Computed values

crystal, method, remark, hopping rate per path in the easiest direction at 100 °C [s⁻¹], hopping rate per path in the easiest direction at 250 °C [s⁻¹], hopping rate per path in the easiest direction at 400 °C [s⁻¹]
a single Co adatom on one layer of pseudomorphic Co on Cu(111), transition-state theory on RPBE with PBEsol's prefactor, "not checked against measurements; the added element's arrangement is assumed; only a scale, as the barrier is under 3 kT", 1.5e+11, 3.5e+11, 5.6e+11